Calculated properties

| formula | space group | functional | result |
|---|---|---|---|
| V$_2$AlC | R3m | r2SCAN | elastic modulus c$_{11}$ 357 GPa; elastic modulus c$_{12}$ 87.1 GPa; elastic modulus c$_{13}$ 109 GPa; elastic modulus c$_{33}$ 346 GPa; elastic modulus c$_{44}$ 151 GPa; elastic modulus c$_{14}$ -19.3 GPa |
| VRhAs | Pnma | r2SCAN | elastic modulus c$_{11}$ 236 GPa; elastic modulus c$_{12}$ 114 GPa; elastic modulus c$_{13}$ 111 GPa; elastic modulus c$_{22}$ 281 GPa; elastic modulus c$_{23}$ 128 GPa; elastic modulus c$_{33}$ 328 GPa |
| NaCaB$_5$O$_9$ | P2$_1$/c | r2SCAN | elastic modulus c$_{44}$ 28.9 GPa; elastic modulus c$_{55}$ 24.2 GPa; elastic modulus c$_{66}$ 39.7 GPa; elastic modulus c$_{15}$ 20.5 GPa; elastic modulus c$_{25}$ 1.2 GPa; elastic modulus c$_{35}$ -6.5 GPa |
| La$_4$As$_2$O$_4$S$_5$ | P1 | r2SCAN | elastic modulus c$_{44}$ 17.1 GPa; elastic modulus c$_{55}$ 13.5 GPa; elastic modulus c$_{66}$ 42.9 GPa; elastic modulus c$_{14}$ 7.2 GPa; elastic modulus c$_{15}$ -4.6 GPa; elastic modulus c$_{16}$ -8.4 GPa |